Computed values

CdPb2O2Br2 [C2/m]; r2SCAN+rVV10; calculated energy band gap: 2.54 eV